Relaxed structures from a DFT study of interstitial O near the interface of SiO2 on Si(001)

They can include metastable forms and reference structures, such as a clean host or a free molecule. Learned potentials proposed many of the starting structures, and made any amorphous part.

A periodic cell (H12O173Si332, charge +2), relaxed in HSE06:
517
Lattice="12.1738 12.1738 0 -12.1738 12.1738 0 -0.3008 0.1299 29.8115" pbc="T T T"
O 0.994 8.33 0.007
O 0.973 20.495 0.042
O 6 6.08 0.13
Si -2.802 11.259 0.136
Si 9.376 11.258 0.145
O 5.99 18.256 0.132
O 3.828 13.555 0.249
O -8.347 13.543 0.254
Si 2.496 8.945 0.386
Si 2.465 21.121 0.43
O -1.739 10.109 0.508
O -1.739 22.278 0.514
Si 4.508 5.558 0.636
Si -0.423 7.688 0.635
Si -9.902 13.103 0.565
Si 2.278 13.094 0.563
Si -4.696 6.627 0.692
Si -5.042 10.568 0.656
Si 7.134 10.57 0.663
Si -6.87 14.083 0.727
Si 5.305 14.095 0.722
Si 4.501 17.736 0.651
Si -4.695 18.797 0.711
Si -0.441 19.85 0.664
Si -0.254 3.91 0.764
Si -0.262 16.083 0.767
Si -2.6 3.293 0.927
Si -2.606 15.466 0.925
O -2.302 12.495 1.03
O 9.886 12.493 1.034
Si -9.846 10.983 1.7
Si 2.345 10.972 1.683
Si 3.533 7.34 1.825
Si 3.53 19.515 1.844
Si -1.246 9.433 1.936
Si 6.126 12.254 1.95
Si 1.126 2.436 1.976
Si -0.059 5.88 1.995
Si -4.957 8.592 1.955
Si 7.215 8.595 1.963
Si -6.05 12.246 1.953
Si 1.124 14.604 1.969
Si -0.065 18.042 2.014
Si -1.256 21.607 1.95
Si -3.747 4.977 2.058
Si -7.346 15.913 2.074
Si 4.831 15.916 2.082
Si -3.75 17.143 2.07
Si -2.51 13.573 2.242
Si 9.672 13.575 2.243
Si 0.537 10.41 3.171
Si -7.994 11.558 3.163
Si 4.184 11.554 3.157
Si 0.526 22.59 3.185
Si 2.931 3.146 3.329
Si 1.78 6.645 3.265
Si -6.837 8.01 3.256
Si 5.33 8.008 3.253
Si -3.117 9.09 3.345
Si 2.928 15.316 3.325
Si 1.777 18.814 3.278
Si -1.911 5.565 3.399
Si -5.53 16.457 3.425
Si 6.653 16.463 3.422
Si -1.916 17.729 3.413
Si -3.124 21.268 3.356
Si -0.58 1.783 3.467
Si -4.363 12.859 3.458
Si 7.816 12.863 3.454
Si -0.583 13.951 3.463
Si 1.137 8.547 4.554
Si -7.415 9.803 4.642
Si 4.753 9.8 4.642
Si -8.62 13.397 4.572
Si 3.552 13.392 4.562
Si 1.136 20.722 4.556
Si -1.285 3.685 4.698
Si 2.374 4.923 4.73
Si -6.171 6.18 4.654
Si 5.994 6.178 4.652
Si -3.724 10.954 4.681
Si 8.447 10.963 4.687
Si -0.039 12.1 4.728
Si -1.291 15.847 4.706
Si 2.373 17.088 4.735
Si -0.043 24.284 4.739
Si -2.512 7.345 4.778
Si -4.969 14.655 4.802
Si 7.215 14.66 4.796
Si -2.516 19.517 4.78
Si -0.641 7.972 6.032
Si 2.933 9.151 5.989
Si -5.573 10.365 6.022
Si 6.596 10.367 6.019
Si -10.387 12.788 6.024
Si 1.789 12.777 6.018
Si -6.84 14.007 6.034
Si 5.338 14.007 6.014
Si 4.211 17.701 6.046
Si -0.642 20.146 6.028
Si 2.938 21.329 5.982
Si -3.099 3.082 6.079
Si 0.529 4.314 6.051
Si 4.206 5.53 6.051
Si -4.366 6.739 6.072
Si -1.905 11.547 6.051
Si 10.265 11.563 6.058
Si -3.107 15.241 6.085
Si 0.527 16.474 6.053
Si -4.373 18.906 6.066
Si 1.149 2.463 7.367
Si -3.734 4.905 7.418
Si -0.069 6.136 7.401
Si 3.563 7.345 7.394
Si -4.965 8.561 7.422
Si 7.2 8.555 7.411
Si -1.291 9.753 7.429
Si -9.809 10.969 7.381
Si 2.359 10.963 7.388
Si -6.186 12.192 7.385
Si 5.982 12.198 7.375
Si -2.507 13.391 7.394
Si 9.672 13.415 7.399
Si 1.149 14.618 7.363
Si 4.788 15.844 7.376
Si -7.398 15.851 7.39
Si -3.748 17.071 7.414
Si -0.069 18.306 7.39
Si 3.575 19.526 7.381
Si -1.29 21.932 7.418
Si -0.676 1.875 8.736
Si 2.955 3.081 8.748
Si 4.175 11.573 8.749
Si -4.349 12.801 8.737
Si 7.814 12.831 8.721
Si -0.678 14.013 8.726
Si 2.968 15.239 8.723
Si -1.902 17.688 8.738
Si 1.759 18.893 8.739
Si -1.899 5.525 8.759
Si 1.749 6.714 8.767
Si -6.785 7.939 8.775
Si 5.386 7.934 8.773
Si -3.127 9.143 8.784
Si 0.532 10.391 8.765
Si -8.002 11.576 8.752
Si -5.573 16.438 8.763
Si 6.608 16.447 8.752
Si -3.132 21.319 8.759
Si 0.535 22.574 8.751
Si -1.273 3.696 10.117
Si 2.356 4.881 10.137
Si -2.535 7.304 10.146
Si 1.122 8.544 10.098
Si -7.391 9.77 10.119
Si 4.784 9.764 10.114
Si -3.738 10.994 10.114
Si 8.43 11.011 10.063
Si -12.239 12.245 10.095
Si -0.082 12.223 10.119
Si -8.612 13.423 10.094
Si 3.559 13.416 10.091
Si -4.947 14.619 10.112
Si 7.227 14.641 10.118
Si -1.279 15.845 10.073
Si 2.387 17.057 10.083
Si -6.199 18.259 10.133
Si 5.994 18.262 10.125
Si -2.541 19.476 10.114
Si 1.125 20.722 10.072
Si 2.948 9.137 11.441
Si 6.62 10.415 11.436
Si 10.25 11.658 11.4
Si 5.377 14.042 11.448
Si -3.104 15.252 11.441
Si 0.579 16.408 11.41
Si -0.695 20.089 11.424
Si 2.936 21.31 11.433
Si -3.114 3.114 11.467
Si 0.553 4.258 11.518
Si 4.16 5.484 11.528
Si -4.363 6.678 11.511
Si -0.692 7.921 11.468
Si -5.569 10.393 11.47
Si -1.913 11.62 11.47
Si -10.435 12.85 11.478
Si 1.739 12.833 11.477
Si -6.787 14.011 11.454
Si 4.174 17.658 11.497
Si -4.357 18.843 11.488
Si 7.184 8.557 12.745
Si -9.839 10.979 12.747
Si -0.016 18.228 12.72
Si -1.342 21.977 12.681
Si -0.026 6.107 12.834
Si 3.529 7.346 12.85
Si -4.998 8.544 12.793
Si -1.34 9.756 12.78
Si 2.318 10.958 12.758
Si -6.187 12.216 12.841
Si 5.994 12.236 12.803
Si -2.5 13.468 12.83
Si 9.682 13.47 12.807
Si 3.545 19.514 12.815
Si 1.166 2.449 12.947
Si -3.729 4.868 12.922
Si 1.174 14.654 12.883
Si -7.386 15.798 12.857
Si 4.779 15.824 12.868
Si -3.732 17.014 12.872
Si -3.136 21.344 14.044
Si 0.485 22.479 14.027
Si 5.385 8.002 14.13
Si -3.194 9.189 14.118
Si 0.505 10.309 14.104
Si -8.054 11.534 14.135
Si 4.132 11.586 14.09
Si 7.824 12.958 14.134
Si -1.788 17.621 14.093
Si -1.82 5.512 14.194
Si -6.821 7.968 14.161
Si -4.356 12.917 14.168
Si -0.677 14.068 14.215
Si -5.583 16.387 14.245
Si 1.742 18.829 14.16
Si -0.727 1.854 14.272
Si 1.755 6.704 14.275
Si -9.134 15.177 14.324
Si 2.999 15.222 14.308
Si 6.572 16.4 14.274
Si -2.153 19.608 15.27
Si -2.47 7.399 15.448
Si -3.862 11.04 15.434
Si 8.229 11.027 15.36
Si -0.131 12.133 15.415
Si -6.037 18.391 15.402
Si 0.827 20.601 15.393
Si -6.213 6.154 15.486
Si -7.549 9.722 15.546
Si 4.737 9.81 15.493
Si -0.13 24.23 15.5
Si 2.577 4.922 15.631
Si 1.071 8.548 15.603
Si -8.624 13.233 15.645
Si 3.564 13.29 15.592
Si -1.252 15.886 15.633
Si 2.436 17.11 15.639
Si -1.223 3.724 15.652
Si -5.051 14.568 15.743
Si 7.161 14.582 15.752
O -0.741 20.26 15.9
Si 10.166 11.108 16.547
Si -3.993 18.827 16.511
Si -4.255 6.591 16.659
Si -1.94 11.418 16.718
Si 2.859 9.407 16.842
Si -5.83 10.889 16.753
Si 6.336 10.977 16.751
Si 1.754 12.303 16.781
Si 2.612 21.394 16.808
Si -3.262 3.575 16.903
Si 0.735 4.332 16.946
Si -0.929 8.459 16.889
Si -10.417 12.205 16.875
Si -3.3 15.747 16.854
Si 4.474 5.642 16.958
Si -6.672 13.2 17.003
Si 5.497 13.274 16.978
Si 0.583 16.649 16.994
Si 4.287 17.735 17.004
O -3.885 5.069 17.14
O -3.795 17.307 17.064
O -1.456 9.949 17.251
O -9.993 10.703 17.346
O 2.322 10.867 17.352
O 0.424 5.761 17.649
O 0.132 18.108 17.625
H 4.747 16.489 17.686
H -7.224 16.606 17.692
O -4.172 19.945 17.726
O -4.401 7.614 17.916
H -2.173 12.308 17.887
O -2.064 22.45 17.944
O -5.346 10.152 18.146
O 1.235 13.081 18.11
O 2.932 20.479 18.136
O 1.06 3.299 18.166
O 3.309 8.532 18.171
O 6.851 10.218 18.156
O -10.898 12.891 18.266
O 1.009 15.69 18.259
O -2.918 3.121 18.441
O -0.814 7.846 18.395
O -3.035 15.28 18.399
Si 4.304 7.327 18.632
Si 4.087 19.442 18.648
Si 7.138 8.727 18.657
Si -5.219 8.678 18.804
O -1.348 20.063 18.769
Si -0.447 6.358 18.868
O -6.729 8.109 18.924
Si -0.686 18.573 18.933
O -1.791 5.491 19.021
Si 1.553 14.366 19.02
Si 1.597 2.079 19.069
O 5.772 8.016 19.069
O -1.948 17.618 19.108
Si -7.57 13.49 19.226
Si 4.564 13.559 19.193
O 3.17 14.426 19.213
Si -2.03 21.425 19.196
O -8.97 14.355 19.255
Si -2.497 4.172 19.616
Si -2.603 16.243 19.629
O 8.46 9.037 19.834
O -7.887 12.001 19.823
O 4.264 12.061 19.785
O 3.789 6.639 20.006
O 3.694 18.873 20.139
O 0.444 6.383 20.192
O -4.421 8.823 20.193
O -6.536 14.254 20.208
O 5.606 14.306 20.182
O 0.325 18.564 20.169
H -1.397 22.057 20.343
O -3.778 4.641 20.448
O 0.764 14.152 20.418
O 0.787 1.998 20.468
O -1.404 3.442 20.515
O -1.475 15.497 20.457
O -3.86 16.685 20.501
H -10.063 10.977 20.619
H 2.133 10.976 20.637
O 6.079 17.938 20.787
O -6.135 17.832 20.862
O -3.482 11.123 21.13
Si -8.734 11.373 21.083
Si 3.47 11.405 21.057
O -4.171 13.622 21.13
O 7.988 13.707 21.101
H 2.416 20.12 21.103
Si -0.626 2.235 21.212
O 8.686 11.244 21.167
O -1.58 12.991 21.167
O 10.583 13.087 21.152
Si -0.655 14.329 21.174
Si 4.623 6.27 21.35
H 1.868 8.726 21.392
Si 8.249 9.742 21.447
Si 4.698 18.529 21.389
Si -4.914 4.951 21.528
Si -4.089 9.679 21.525
Si -5.638 14.143 21.55
Si 6.518 14.238 21.514
O 4.247 10.111 21.64
Si -4.965 17.017 21.603
Si 0.546 6.942 21.697
O -7.979 10.093 21.71
Si -3.067 12.574 21.679
Si 9.106 12.719 21.7
Si 0.524 19.142 21.663
O 1.675 20.264 21.699
O 6.726 9.485 21.768
O 1.809 7.924 21.911
O -0.848 7.676 22.031
O 6.677 15.727 22.105
O -0.863 19.856 22.078
O 3.888 5.151 22.241
O 4.916 7.618 22.177
O -7.156 7.696 22.212
O -8.861 12.507 22.231
O 3.357 12.513 22.224
O -5.509 15.619 22.2
O -5.469 9.797 22.338
O 4.019 17.39 22.302
Si 5.26 9.155 22.434
O -3.001 8.992 22.475
O -2.947 21.238 22.483
Si -6.956 9.248 22.617
O -6.34 13.173 22.644
O 5.854 13.26 22.631
O 0.796 17.883 22.627
O 0.758 5.666 22.652
O -0.403 14.835 22.685
O -0.407 2.664 22.75
O -4.406 5.839 22.777
O -4.424 17.955 22.806
O -2.233 4.554 23.218
Si -1.795 8.235 23.203
Si -7.855 13.268 23.236
Si 4.335 13.312 23.23
O -8.275 14.817 23.205
O 3.893 14.855 23.183
O -2.181 16.78 23.196
O -3.141 12.65 23.293
O 9.031 12.763 23.304
Si -1.781 20.417 23.264
Si 3.832 4.201 23.555
Si 3.885 16.408 23.58
Si -1.171 15.686 23.826
Si -1.185 3.525 23.884
Si -3.229 5.649 23.872
Si -3.224 17.807 23.88
O 5.272 9.429 24.029
O -2.425 7.027 24.082
O -2.496 19.235 24.089
Si 1.068 5.302 24.187
O -0.916 9.162 24.201
O -7.199 9.411 24.213
Si 1.082 17.488 24.165
O 2.42 4.453 24.278
O 2.463 16.695 24.267
O -0.914 21.339 24.258
O -0.856 12.445 24.467
O 11.291 12.421 24.503
Si -2.32 13.106 24.599
Si 9.853 13.131 24.646
O -7.16 16.748 24.598
O -7.932 12.589 24.706
O 4.251 12.627 24.697
O -2.096 14.702 24.702
O -0.077 16.488 24.701
O 5.046 16.694 24.671
O -2.066 2.538 24.802
O -0.116 4.354 24.759
O 1.179 6.666 25.019
O -10.478 12.002 24.984
O 1.704 12.02 24.965
O 1.126 18.841 25.026
O 4.842 7.107 25.085
O 4.811 19.223 25.168
O -3.788 5.127 25.282
O -3.737 17.264 25.296
Si 5.518 8.54 25.382
Si -6.739 8.505 25.481
O -5.116 8.507 25.632
O 7.125 8.494 25.633
Si -11.944 12.172 25.639
Si 0.229 12.169 25.616
Si 4.945 5.66 25.796
Si -0.994 9.379 25.816
Si -9.09 12.266 25.789
Si 3.083 12.302 25.777
O -3.078 12.637 25.919
O 9.052 12.623 25.921
Si 4.947 17.78 25.87
Si -0.981 21.564 25.88
O -2.58 9.413 26.101
O -2.564 21.611 26.157
O -0.243 10.751 26.274
O -0.229 22.934 26.325
Si 1.144 7.385 26.463
O 2.285 8.53 26.48
Si 1.132 19.542 26.482
O 2.273 20.683 26.508
O 0.332 1.33 26.591
O -0.285 8.141 26.598
Si -4.092 9.274 26.636
O 0.324 13.485 26.594
O -0.29 20.31 26.644
O 3.68 5.295 26.712
Si 8.096 9.274 26.675
O -9.251 13.564 26.749
O 2.914 13.597 26.735
O -5.89 17.926 26.678
Si -4.419 5.076 26.763
O 4.834 9.071 26.75
O -4.692 10.767 26.822
O 7.467 10.757 26.846
O -8.887 10.997 26.757
O 3.277 11.036 26.753
Si -4.427 17.255 26.754
O 3.677 17.39 26.764
O 6.277 17.894 26.762
O -7.359 8.984 26.899
Si 3.34 9.496 27.226
Si -3.874 12.109 27.201
Si 8.28 12.102 27.221
O -4.736 15.75 27.221
O 7.48 15.727 27.209
Si -8.856 9.472 27.277
Si -10.593 14.12 27.474
Si 1.563 14.106 27.481
O 1.788 3.567 27.605
O 1.407 6.222 27.577
O 1.746 15.724 27.646
O 1.397 18.371 27.583
Si 2.51 5.029 27.787
O -3.445 5.889 27.77
O -4.877 13.228 27.764
O 7.278 13.219 27.788
Si 2.488 17.174 27.824
O -3.468 18.074 27.771
O -3.993 8.483 28.038
O -3.997 20.661 28.076
O -2.842 11.735 28.384
O 9.328 11.733 28.39
Si -4.882 14.698 28.429
Si 7.296 14.699 28.433
Si -3.424 7.164 28.804
O 3.063 9.351 28.82
Si -3.431 19.33 28.825
O -9.166 9.37 28.861
O -10.883 13.422 28.906
O 1.294 13.382 28.903
H -0.154 4.265 29.164
O 3.213 5.181 29.238
H -6.132 10.482 29.227
H 6.049 10.483 29.231
H -0.169 16.454 29.169
O -1.894 7.431 29.333
O -6.27 14.762 29.271
O 5.904 14.784 29.269
O 3.179 17.35 29.277
O -3.61 14.997 29.372
O 8.566 14.987 29.38
O -1.9 19.589 29.35
